Simulation summary

When intermetallic CaLaMgAl (F-43m, #216) is calculated with r²SCAN, the nearest neighbours (Ca–Al) is 3.33 Å and the nearest neighbours (La–Mg) is 3.33 Å.